DFT results

1. the gas-phase ligand exchange ScHCl2 + SiH4 → ScH2Cl + SiH3Cl: ωB97M-V//ωB97X-D3(BJ) (remark: not checked against measurements) reaction enthalpy at 298 K 136.0 kJ/mol, Gibbs energy of reaction at 100 °C and 1 bar 131.5 kJ/mol, Gibbs energy of reaction at 200 °C and 1 bar 130.0 kJ/mol, Gibbs energy of reaction at 300 °C and 1 bar 128.4 kJ/mol, Gibbs energy of reaction at 400 °C and 1 bar 126.6 kJ/mol